Simulation summary

clean GaAs(001)-c(4×4)α surface, reaction CCl4(g) → CCl3* + Cl* (dissociative adsorption; CCl3 goes to the As atom and Cl to the Ga atom) at the two atoms of one dimer (bare Ga and bare As), middle dimer of the dimer group, 1.28 nm² slab cell | transition-state theory on HSE06-D3(BJ)//r2SCAN+rVV10 (remark: r2SCAN+rVV10 missed its lab check on barriers) | log10 of the reaction rate per free site in s⁻¹ from the gas at 1 Torr and 400 °C: 2.4 | log10 of the reaction rate per free site in s⁻¹ from the gas at 1 Torr and 550 °C: 2.5 | log10 of the reaction rate per free site in s⁻¹ from the gas at 1 Torr and 700 °C: 2.5 | common logarithm of the rate constant in s⁻¹ for the adsorbed reactant to cross the barrier at 400 °C: 8.2 | common logarithm of the rate constant in s⁻¹ for the adsorbed reactant to cross the barrier at 550 °C: 9.1 | common logarithm of the rate constant in s⁻¹ for the adsorbed reactant to cross the barrier at 700 °C: 9.7
hydroxylated monoclinic ZrO2 (001) with a bridging OH density of 7.5 nm⁻², reaction O-H* + InMe3 → O-InMe2* + CH4 (first ligand exchange), 1.07 nm² supercell | transition-state theory on RPBE//r2SCAN+rVV10 (remark: r2SCAN+rVV10 missed its lab check on barriers) | log10 of the reaction rate per free site (s⁻¹) from the gas phase at 1 Torr and 400 °C: -4.6
β-ZrF4(-111), ligand transfer F* + SiBr4 → Br* + SiFBr3, which hands Br to a top Zr atom (originally bonded to 6 F), 1.80 nm² cell | transition-state theory on HSE06-D3(BJ)//r2SCAN+rVV10 (remark: r2SCAN+rVV10 missed its lab check on barriers) | log10 of the reaction rate per free site (s⁻¹) from the gas at 1 Torr and 150 °C: -5.5 | log10 of the reaction rate per free site (s⁻¹) from the gas at 1 Torr and 250 °C: -4.5 | log10 of the reaction rate per free site (s⁻¹) from the gas at 1 Torr and 350 °C: -3.8 | lg(k/s⁻¹) at 150 °C, reactant already adsorbed: -0.6 | lg(k/s⁻¹) at 250 °C, reactant already adsorbed: 1.7 | lg(k/s⁻¹) at 350 °C, reactant already adsorbed: 3.2
chlorinated α-Al2O3(0001) (terminal Cl density 5.1 nm⁻², bridging OH density 5.1 nm⁻²), reaction O-H* + ZrCl4 → O-ZrCl3* + HCl (first ligand exchange), 1.37 nm² supercell | transition-state theory on rev-vdW-DF2//r2SCAN+rVV10 (remark: r2SCAN+rVV10 missed its lab check on barriers) | log10 of the reaction rate per free site (s⁻¹) from the gas phase at 1 Torr and 100 °C: -20.6 | log10 of the reaction rate per free site (s⁻¹) from the gas phase at 1 Torr and 200 °C: -16.2 | log10 of the reaction rate per free site (s⁻¹) from the gas phase at 1 Torr and 300 °C: -13.3 | log10 of the reaction rate per free site (s⁻¹) from the gas phase at 1 Torr and 400 °C: -11.2 | lg(k/s⁻¹) for passage over the barrier from the adsorbed state at 100 °C: -12.2 | lg(k/s⁻¹) for passage over the barrier from the adsorbed state at 200 °C: -7.0
α-AlF3(01-12) with one added AlF3 unit, ligand transfer F* + CCl4 → Cl* + CFCl3, which hands Cl to the added Al atom (originally bonded to 5 F), 1.92 nm² cell | transition-state theory on rev-vdW-DF2//r2SCAN+rVV10 (remark: r2SCAN+rVV10 missed its lab check on barriers; a higher saddle may lie on the way; the barrier may be largely the molecule's release from another site; the products lie above the transition state) | log10 of the reaction rate per free site (s⁻¹) from the gas at 1 Torr and 150 °C: -5.6 | log10 of the reaction rate per free site (s⁻¹) from the gas at 1 Torr and 250 °C: -4.1 | log10 of the reaction rate per free site (s⁻¹) from the gas at 1 Torr and 350 °C: -3.0 | lg(k/s⁻¹) at 150 °C, reactant already adsorbed: 0.1 | lg(k/s⁻¹) at 250 °C, reactant already adsorbed: 2.6 | lg(k/s⁻¹) at 350 °C, reactant already adsorbed: 4.3
α-quartz SiO2(0001) with 9.7 F per nm², etch step (*O)SiF3 + Cl(g) → *O• + SiClF3(g) (Cl• breaking the last Si-O back bond, from the Si side; once the site has reacted with 1 HF), 1.44 nm² cell | transition-state theory on HSE06-D3(BJ)//r2SCAN+rVV10 with a CCSD(T) cluster correction (remark: this method missed its lab check on barriers; semilocal DFT tends to lower or remove radicals' barriers; without the halogen atom's spin-orbit coupling) | log10 of the reaction rate per free site (s⁻¹) from the gas at 1 Torr and 25 °C: -28.0 | log10 of the reaction rate per free site (s⁻¹) from the gas at 1 Torr and 250 °C: -14.2 | log10 of the reaction rate per free site (s⁻¹) from the gas at 1 Torr and 600 °C: -6.8
bare Pt(111), reaction WF6 → WF5* + F* (dissociative adsorption), 1.07 nm² cell | transition-state theory on r2SCAN+rVV10 (remark: this method missed its lab check on barriers; a higher saddle may lie on the way; its electronic state is in doubt) | log10 of the reaction rate per free site in s⁻¹ from the gas at 1 Torr and 100 °C: -5.9 | log10 of the reaction rate per free site in s⁻¹ from the gas at 1 Torr and 200 °C: -4.3 | log10 of the reaction rate per free site in s⁻¹ from the gas at 1 Torr and 300 °C: -3.2 | log10 of the reaction rate per free site in s⁻¹ from the gas at 1 Torr and 400 °C: -2.5 | common logarithm of the rate constant in s⁻¹ for the adsorbed reactant to cross the barrier at 100 °C: -0.6 | common logarithm of the rate constant in s⁻¹ for the adsorbed reactant to cross the barrier at 200 °C: 2.1
clean α-MoO3(010), ligand transfer O* + CH3COCl → O-CO(CH3)* + Cl*, which hands Cl to a top Mo atom (originally bonded to 6 O), 1.29 nm² surface cell | transition-state theory on ωB97M-V//r2SCAN+rVV10 (remark: not checked against measurements; the slab may be too thin) | log10 of the reaction rate per free site (s⁻¹) from the gas at 1 Torr and 150 °C: -14.4 | log10 of the reaction rate per free site (s⁻¹) from the gas at 1 Torr and 250 °C: -11.5 | log10 of the reaction rate per free site (s⁻¹) from the gas at 1 Torr and 350 °C: -9.5 | lg(k/s⁻¹) at 150 °C, reactant already adsorbed: -6.9 | lg(k/s⁻¹) at 250 °C, reactant already adsorbed: -3.3 | lg(k/s⁻¹) at 350 °C, reactant already adsorbed: -0.8
hydroxylated (110) face of rutile SnO2 with 4.7 terminal OH and 4.7 bridging OH per nm², reaction O-GaEt2* + H2O → O-GaEt(OH)* + C2H6 (co-reactant's ligand exchange; following O-H* + GaEt3 → O-GaEt2* + C2H6; the grafted Ga is bonded to one O and one OH of the surface), 1.29 nm² surface cell | transition-state theory on RPBE//r2SCAN+rVV10 (remark: r2SCAN+rVV10 missed its lab check on barriers; sensitive to the slab's thickness) | log10 of the reaction rate per free site in s⁻¹ from the gas at 1 Torr and 100 °C: -11.9 | log10 of the reaction rate per free site in s⁻¹ from the gas at 1 Torr and 200 °C: -9.0 | log10 of the reaction rate per free site in s⁻¹ from the gas at 1 Torr and 300 °C: -7.1 | log10 of the reaction rate per free site in s⁻¹ from the gas at 1 Torr and 400 °C: -5.7 | common logarithm of the rate constant in s⁻¹ for the adsorbed reactant to cross the barrier at 100 °C: -4.6 | common logarithm of the rate constant in s⁻¹ for the adsorbed reactant to cross the barrier at 200 °C: -1.1
SnF4 surface with (001) orientation, ligand transfer F* + Ga(CH3)3 → CH3* + GaF(CH3)2, which hands CH3 to a top Sn atom (originally bonded to 6 F), 1.65 nm² surface cell | transition-state theory on rev-vdW-DF2//r2SCAN+rVV10 (remark: r2SCAN+rVV10 missed its lab check on barriers) | log10 of the reaction rate per free site (s⁻¹) from the gas at 1 Torr and 150 °C: -2.9 | log10 of the reaction rate per free site (s⁻¹) from the gas at 1 Torr and 250 °C: -2.5 | log10 of the reaction rate per free site (s⁻¹) from the gas at 1 Torr and 350 °C: -2.2
Ge(001)-(2×1)-H surface, reaction AsH3(g) + H* → AsH2* + H2(g) (exchange with a surface group; the two bonds swap partners) at a surface Sn atom next to Ge, 2.56 nm² surface cell | transition-state theory on RPBE//r2SCAN+rVV10 (remark: not checked against measurements) | log10 of the reaction rate per free site in s⁻¹ from the gas at 1 Torr and 300 °C: -10.1 | log10 of the reaction rate per free site in s⁻¹ from the gas at 1 Torr and 400 °C: -8.2 | log10 of the reaction rate per free site in s⁻¹ from the gas at 1 Torr and 500 °C: -6.7
Si(111):Cl with one Cl per top Si, etch step H(g) → H (on the site's own Si), with the surface's Si-Si (the named bond) parted (the first reaction of H• near the Si-Si back bond of (*Si)2SiCl2; once the site has reacted with 1 Cl2), 1.15 nm² surface cell | transition-state theory on HSE06-D3(BJ)//r2SCAN+rVV10 (remark: this method missed its lab check on barriers; an adsorbed atom starts beneath the surface; another bond may react more easily; includes the strain of a crowded layer; semilocal DFT tends to lower or remove radicals' barriers) | log10 of the reaction rate per free site (s⁻¹) from the gas at 1 Torr and 25 °C: 1.9 | log10 of the reaction rate per free site (s⁻¹) from the gas at 1 Torr and 250 °C: 3.4 | log10 of the reaction rate per free site (s⁻¹) from the gas at 1 Torr and 600 °C: 4.2
Ge(001)-(2×1)-Cl surface, reaction GeH4(g) + Cl* → GeH3* + HCl(g) (exchange with a surface group; the two bonds swap partners) at a surface Ge atom, 2.56 nm² surface cell | transition-state theory on ωB97M-V//r2SCAN+rVV10 (remark: not checked against measurements) | log10 of the reaction rate per free site in s⁻¹ from the gas at 1 Torr and 300 °C: -9.2 | log10 of the reaction rate per free site in s⁻¹ from the gas at 1 Torr and 400 °C: -7.4 | log10 of the reaction rate per free site in s⁻¹ from the gas at 1 Torr and 500 °C: -6.0
clean (111) surface of gold, etch step CH3F(g) → CH3 (on 1 Au) + F (on 2 Au) (CH3F breaking its C-F bond), 1.16 nm² surface cell | transition-state theory on r2SCAN+rVV10 (remark: not checked against measurements; a structure isn't fully relaxed) | log10 of the reaction rate per free site (s⁻¹) from the gas at 1 Torr and 25 °C: -27.0 | log10 of the reaction rate per free site (s⁻¹) from the gas at 1 Torr and 250 °C: -13.8 | log10 of the reaction rate per free site (s⁻¹) from the gas at 1 Torr and 600 °C: -6.5 | lg(k/s⁻¹) at 25 °C, reactant already adsorbed: -21.7 | lg(k/s⁻¹) at 250 °C, reactant already adsorbed: -7.1 | lg(k/s⁻¹) at 600 °C, reactant already adsorbed: 0.7
diamond(100)-(2×1), with one H on each dimer atom, etch step H(g) → H (on its neighbour C), with the surface's C-C parted (the first reaction of H• near the C-C back bond of (*C)2(*CH)CH), 1.01 nm² cell | transition-state theory on RPBE//r2SCAN+rVV10 (remark: r2SCAN+rVV10 missed its lab check on barriers; another bond may react more easily; semilocal DFT tends to lower or remove radicals' barriers) | log10 of the reaction rate per free site (s⁻¹) from the gas at 1 Torr and 25 °C: -23.9 | log10 of the reaction rate per free site (s⁻¹) from the gas at 1 Torr and 250 °C: -11.7 | log10 of the reaction rate per free site (s⁻¹) from the gas at 1 Torr and 600 °C: -5.2
bare (001) surface of monoclinic HfO2, etch step *HfCl + HCl(g) → *HfCl-Cl + H (on 1 O), where Cl is shared with Hf (HCl splitting its H-Cl bond; once the site has reacted with 1 HCl), 1.06 nm² surface cell | transition-state theory on rev-vdW-DF2//r2SCAN+rVV10 (remark: not checked against measurements; the surface is metastable, as it has a lower form) | log10 of the reaction rate per free site (s⁻¹) from the gas at 1 Torr and 25 °C: 4.4 | log10 of the reaction rate per free site (s⁻¹) from the gas at 1 Torr and 250 °C: 3.5 | log10 of the reaction rate per free site (s⁻¹) from the gas at 1 Torr and 600 °C: 3.1 | lg(k/s⁻¹) at 25 °C, reactant already adsorbed: 11.0 | lg(k/s⁻¹) at 250 °C, reactant already adsorbed: 11.3
otherwise clean InAs(001) with the β2(2×4) reconstruction, reaction AsH3(g) + Cl* → AsH2* + HCl(g) (exchange with a surface group; the molecule's H atom bonds to the surface group's Cl atom, and the rest of the molecule stays on the surface) at a surface In atom at the trench's edge, H* on an As next to the site, 2.96 nm² cell | transition-state theory on rev-vdW-DF2//r2SCAN+rVV10 (remark: not checked against measurements; the barrier may be largely the molecule's release from another site) | log10 of the reaction rate per free site in s⁻¹ from the gas at 1 Torr and 400 °C: -3.1 | log10 of the reaction rate per free site in s⁻¹ from the gas at 1 Torr and 550 °C: -2.0 | log10 of the reaction rate per free site in s⁻¹ from the gas at 1 Torr and 700 °C: -1.2 | common logarithm of the rate constant in s⁻¹ for the adsorbed reactant to cross the barrier at 400 °C: 3.6 | common logarithm of the rate constant in s⁻¹ for the adsorbed reactant to cross the barrier at 550 °C: 5.2 | common logarithm of the rate constant in s⁻¹ for the adsorbed reactant to cross the barrier at 700 °C: 6.4
clean GaN(000-1)-2×2 with Ga adatoms, reaction NH2N(CH3)2(g) → NH2* + N(CH3)2* (dissociative adsorption; NH2 goes to the N rest atom and N(CH3)2 to the Ga adatom) at an adatom and the nearest rest atom (bare Ga and bare N), 1.05 nm² cell | transition-state theory on r2SCAN+rVV10 (remark: this method missed its lab check on barriers) | log10 of the reaction rate per free site in s⁻¹ from the gas at 1 Torr and 700 °C: 3.3 | log10 of the reaction rate per free site in s⁻¹ from the gas at 1 Torr and 900 °C: 3.0 | log10 of the reaction rate per free site in s⁻¹ from the gas at 1 Torr and 1100 °C: 2.7 | common logarithm of the rate constant in s⁻¹ for the adsorbed reactant to cross the barrier at 700 °C: 5.0 | common logarithm of the rate constant in s⁻¹ for the adsorbed reactant to cross the barrier at 900 °C: 6.3 | common logarithm of the rate constant in s⁻¹ for the adsorbed reactant to cross the barrier at 1100 °C: 7.3
amorphous Si3N4 substrate covered with NH2 at 4.3 per nm² and NH at 4.3 per nm², etch step (*N)2(*NH)Si(OH) + H2O(g) → (*N)(*NH)Si(OH)2 + *NH (H2O breaking the Si-N back bond (to *N), with a neighbouring group of the surface as the proton's relay), at the Si atom initially bonded to one O (1.64 Å) and three N (1.71, 1.79, 1.86 Å), 1.86 Å bond cleaved, 1.16 nm² surface cell | transition-state theory on rev-vdW-DF2//r2SCAN+rVV10 (remark: r2SCAN+rVV10 missed its lab check on barriers; a higher saddle may lie on the way; a lower path may exist; its edge-sharing tetrahedra may be unusually reactive; one patch of a glass that a learned potential made; one site of one small amorphous model; the surface is metastable, as it has a lower form) | log10 of the reaction rate per free site in s⁻¹ from the gas phase at 1 Torr and 25 °C: -14.2 | log10 of the reaction rate per free site in s⁻¹ from the gas phase at 1 Torr and 250 °C: -7.6 | log10 of the reaction rate per free site in s⁻¹ from the gas phase at 1 Torr and 600 °C: -4.0 | log10 of the rate constant in s⁻¹ for passage from the adsorbed state through the TS at 25 °C: -14.0 | log10 of the rate constant in s⁻¹ for passage from the adsorbed state through the TS at 250 °C: -3.1 | log10 of the rate constant in s⁻¹ for passage from the adsorbed state through the TS at 600 °C: 2.7
otherwise hydrogen-terminated 4H-SiC(0001) surface with steps one bilayer high, reaction H(g) + NH2* → NH* + H2(g) (abstraction by a radical) at a surface C atom at a step's edge, H* on an C next to the site, 2.62 nm² cell | transition-state theory on HSE06-D3(BJ)//r2SCAN+rVV10 (remark: r2SCAN+rVV10 missed its lab check on barriers) | log10 of the reaction rate per free site in s⁻¹ from the gas at 1 Torr and 1100 °C: 4.9 | log10 of the reaction rate per free site in s⁻¹ from the gas at 1 Torr and 1350 °C: 5.0 | log10 of the reaction rate per free site in s⁻¹ from the gas at 1 Torr and 1600 °C: 5.0
clean zincblende ZnS(110), etch step *Zn + *SH + HCl(g) → *Zn-Cl + H2S(g) (HCl turning SH into H2S; once the site has reacted with 1 HCl), 1.22 nm² surface cell | transition-state theory on ωB97M-V//r2SCAN+rVV10 (remark: not checked against measurements; a barrierless path may exist) | log10 of the reaction rate per free site (s⁻¹) from the gas at 1 Torr and 25 °C: -3.3 | log10 of the reaction rate per free site (s⁻¹) from the gas at 1 Torr and 250 °C: -1.0 | log10 of the reaction rate per free site (s⁻¹) from the gas at 1 Torr and 600 °C: 0.3 | lg(k/s⁻¹) at 25 °C, reactant already adsorbed: -2.3 | lg(k/s⁻¹) at 250 °C, reactant already adsorbed: 3.8 | lg(k/s⁻¹) at 600 °C, reactant already adsorbed: 7.1
bare TiC(100), etch step SF6(g) → 2 F (each on 1 Ti) + SF4 (on 1 Ti), where the SF4 is held only through its F, with no bond from its S to the surface (SF6 breaking its S-F bond), 1.21 nm² cell | transition-state theory on r2SCAN+rVV10 (remark: not checked against measurements; a lower path may exist) | log10 of the reaction rate per free site (s⁻¹) from the gas at 1 Torr and 25 °C: 3.2 | log10 of the reaction rate per free site (s⁻¹) from the gas at 1 Torr and 250 °C: 3.4 | log10 of the reaction rate per free site (s⁻¹) from the gas at 1 Torr and 600 °C: 3.8 | lg(k/s⁻¹) at 25 °C, reactant already adsorbed: 9.1 | lg(k/s⁻¹) at 250 °C, reactant already adsorbed: 11.1 | lg(k/s⁻¹) at 600 °C, reactant already adsorbed: 12.2
fluorinated β-Ga2O3(010), with 11.6 F per nm², ligand transfer F* + SiH4 → H* + SiH3F, which hands H to a top Ga atom (originally bonded to 3 F and 2 O), 1.37 nm² cell | transition-state theory on RPBE//r2SCAN+rVV10 (remark: r2SCAN+rVV10 missed its lab check on barriers; the surface is metastable, as it has a lower form) | log10 of the reaction rate per free site (s⁻¹) from the gas at 1 Torr and 150 °C: -4.2 | log10 of the reaction rate per free site (s⁻¹) from the gas at 1 Torr and 250 °C: -2.9 | log10 of the reaction rate per free site (s⁻¹) from the gas at 1 Torr and 350 °C: -1.9